Calculated properties

Task: estimate the r2SCAN result for vacancy-mediated diffusion of substitutional Cl paired with a vacancy on the Ru sublattice along the Σ3 (112)[1-10] symmetric tilt boundary of CsCl-type RuAl (remark: not checked against measurements; a path might leave an antisite behind).
Answer: migration barrier along [1-10] 2.93 eV, migration barrier along [11-1] 3.15 eV, lowest activation energy for migration along the boundary minus that in the bulk 0.64 eV and migration barrier in the easiest direction minus the bulk's, plus the segregation energy -0.88 eV

Q: What does r2SCAN give for vacancy-assisted vanadium migration in orthorhombic zirconium disilicide (Cmcm) (on Zr's site, paired with a vacancy of Zr, axes c < a < b) (remark: not checked against measurements; an upper bound; activation energies built on it missed their lab check)?
A: The migration energy along [100] is 4.47 eV, the upper limit of the migration energy within the (010) plane is 4.59 eV, the upper bound on the migration barrier for three-dimensional diffusion is 5.68 eV and the energy of the highest solute–vacancy exchange transition state above the lowest-energy solute–vacancy pair is 3.80 eV.

Q: What does PBEsol give for Na migration by the interstitial mechanism in zinc-blende GaSb (F-43m) (path: the lowest for long-range travel, charge +1) (remark: not checked against measurements)?
A: The migration barrier Em is 0.87 eV, the migration volume (positive if pressure raises the barrier) is 6.2 Å³, the biaxial strain sensitivity of the activation energy for migration, (001) plane, tension positive is -20 meV/%, the (∂Em/∂ε)_min over orientations, uniaxial stress along [110], tension positive is -30 meV/% and the upper limit over orientations of the slope of hopping barrier versus tensile strain, uniaxial loading along [110] is 11 meV/%.

Q: What does r2SCAN give for diffusion of interstitial platinum in tetragonal TaTiN2 (I41/amd) (an ordered alloy) (remark: not checked against measurements)?
A: The migration energy along [100] is 1.27 eV, the activation energy for migration in three dimensions is 1.42 eV, the formation energy of the highest transition state for Pt migration, referenced to bulk Pt is 10.08 eV, the ΔE (true interstitial − most stable form, on a host atom's site) is 0.45 eV and the interstitial migration energy Em along a path that never takes a substitutional site is 0.82 eV.